Calculated properties

We ran r2SCAN+rVV10 on cubic (NH4)2SeBr6 (Fm-3m) and found that its nearest neighbours (N–H) is 1.03 Å and its nearest neighbours (Se–Br) is 2.58 Å.
When monoclinic TlHoSiS4 (P21/m) is calculated with r2SCAN+rVV10, the nearest neighbours (Si–S) is 2.10 Å, the nearest neighbours (Ho–S) is 2.73 Å and the nearest neighbours (Tl–S) is 3.13 Å.
We ran r2SCAN on orthorhombic Sr2SiN2 (Cmce) and found that its nearest neighbours (Si–N) is 1.71 Å and its nearest neighbours (Sr–N) is 2.58 Å.
We ran r2SCAN on orthorhombic Ba3CaSn2 (Ibam) and found that its nearest neighbours (Ca–Sn) is 3.29 Å and its nearest neighbours (Ba–Sn) is 3.47 Å.
We ran r2SCAN on orthorhombic VFePt2 (Pmmn) and found that its nearest neighbours (Fe–Pt) is 2.67 Å and its nearest neighbours (V–Pt) is 2.68 Å.
When orthorhombic Ti2Ta2Zn (Fmmm) is calculated with r2SCAN, the nearest neighbours (Ti–Zn) is 2.76 Å and the nearest neighbours (Ta–Ta) is 2.78 Å.
We ran r2SCAN on tetragonal LaGa2Sn (P4/mmm) and found that its nearest neighbours (Ga–Sn) is 3.21 Å and its nearest neighbours (La–Ga) is 3.21 Å.
When orthorhombic NbZn4 (Imma) is calculated with r2SCAN, the nearest neighbours (Zn–Zn) is 2.44 Å and the nearest neighbours (Nb–Zn) is 2.76 Å.
We ran r2SCAN+rVV10 on KLiSb2Cl8 (P-1) and found that its nearest neighbours (Sb–Cl) is 2.42 Å, its nearest neighbours (Li–Cl) is 2.47 Å and its nearest neighbours (K–Cl) is 3.04 Å.
We ran r2SCAN on IrCu3Al6 (P3m1) and found that its nearest neighbours (Cu–Al) is 2.43 Å and its nearest neighbours (Ir–Al) is 2.45 Å.
We ran r2SCAN on orthorhombic LaNiRu (Imma) and found that its nearest neighbours (Ru–Ru) is 2.54 Å, its nearest neighbours (Ni–Ni) is 2.66 Å and its nearest neighbours (La–Ni) is 3.02 Å.
We ran r2SCAN on tetragonal W2CrMn5B2 (P4/mbm) and found that its nearest neighbours (Mn–B) is 2.11 Å, its nearest neighbours (Cr–Mn) is 2.45 Å and its nearest neighbours (W–B) is 2.49 Å.
We ran r2SCAN on monoclinic Ca2AgSi (P21/m) and found that its nearest neighbours (Ag–Si) is 2.64 Å and its nearest neighbours (Ca–Ag) is 3.01 Å.
We ran r2SCAN on orthorhombic NiZr6N4 (Cmcm) and found that its nearest neighbours (Zr–N) is 2.23 Å and its nearest neighbours (Ni–Zr) is 2.58 Å.
We ran r2SCAN on CrAsTe (Pca21) and found that its nearest neighbours (Cr–As) is 2.56 Å and its nearest neighbours (As–Te) is 2.62 Å.
When rhombohedral ScHf3Zr3N8 (R-3m) is calculated with r2SCAN, the nearest neighbours (Sc–N) is 2.18 Å, the nearest neighbours (Hf–N) is 2.24 Å and the nearest neighbours (Zr–N) is 2.27 Å.
When tetragonal CaZrSb (P4/nmm) is calculated with r2SCAN+rVV10, the nearest neighbours (Zr–Sb) is 3.06 Å and the nearest neighbours (Ca–Sb) is 3.18 Å.
When monoclinic C15H21BrO2 (P21) is calculated with r2SCAN+rVV10, the nearest neighbours (H–O) is 0.97 Å, the nearest neighbours (C–H) is 1.08 Å, the nearest neighbours (C–C) is 1.39 Å and the nearest neighbours (C–Br) is 1.91 Å.
When triclinic KPtS2O9 (P-1) is calculated with r2SCAN, the nearest neighbours (O–O) is 1.25 Å, the nearest neighbours (S–O) is 1.44 Å, the nearest neighbours (Pt–O) is 2.00 Å and the nearest neighbours (K–O) is 2.81 Å.
When tetragonal LaMn2Ge2 (I4/mmm) is calculated with r2SCAN, the nearest neighbours (Mn–Ge) is 2.55 Å and the nearest neighbours (La–Ge) is 3.27 Å.
We ran r2SCAN+rVV10 on monoclinic Tl2NpSnS4 (P2/m) and found that its nearest neighbours (Np–S) is 2.66 Å, its nearest neighbours (Sn–S) is 2.85 Å and its nearest neighbours (Tl–S) is 3.15 Å.
We ran r2SCAN on AgCu3Cl4 (I-42m) and found that its nearest neighbours (Cu–Cl) is 2.32 Å and its nearest neighbours (Ag–Cl) is 2.58 Å.
When Rb4RhAsCl12 (P4/mmm) is calculated with r2SCAN+rVV10, the nearest neighbours (As–Cl) is 2.31 Å, the nearest neighbours (Rh–Cl) is 2.34 Å and the nearest neighbours (Rb–Cl) is 3.36 Å.
We ran r2SCAN on Sm2Co3Ge5 (Ibam) and found that its nearest neighbours (Co–Ge) is 2.31 Å and its nearest neighbours (Sm–Ge) is 2.89 Å.
We ran r2SCAN+U on cubic Ce2MnO4 (Fd-3m) and found that its nearest neighbours (Mn–O) is 2.18 Å and its nearest neighbours (Ce–O) is 2.40 Å.
We ran r2SCAN+rVV10 on tetragonal La4Pd3Sb8 (P-4m2) and found that its nearest neighbours (Pd–Sb) is 2.61 Å, its nearest neighbours (Sb–Sb) is 3.17 Å, its nearest neighbours (La–Pd) is 3.26 Å and its nearest neighbours (La–Sb) is 3.34 Å.
We ran r2SCAN on tetragonal GdNi2Sn2 (P4/nmm) and found that its nearest neighbours (Ni–Sn) is 2.48 Å and its nearest neighbours (Gd–Ni) is 3.24 Å.
We ran r2SCAN on orthorhombic Nb6GaC4 (Cmcm) and found that its nearest neighbours (Nb–C) is 2.13 Å and its nearest neighbours (Nb–Ga) is 2.61 Å.
When monoclinic TlAgZn2Cl6 (C2/c) is calculated with r2SCAN+rVV10, the nearest neighbours (Zn–Cl) is 2.23 Å, the nearest neighbours (Ag–Cl) is 2.51 Å and the nearest neighbours (Tl–Cl) is 3.13 Å.
We ran r2SCAN+rVV10 on tetragonal In2SnBi (P4/mmm) and found that its nearest neighbours (In–Bi) is 3.32 Å and its nearest neighbours (In–Sn) is 3.32 Å.
When Yb(H2SO4)2(HSO4)2 (P-1) is calculated with r2SCAN+rVV10, the nearest neighbours (H–O) is 1.00 Å, the nearest neighbours (S–O) is 1.44 Å and the nearest neighbours (Yb–O) is 2.33 Å.
When ScPdAu (Cmcm) is calculated with r2SCAN, the nearest neighbours (Sc–Au) is 2.72 Å and the nearest neighbours (Pd–Pd) is 2.78 Å.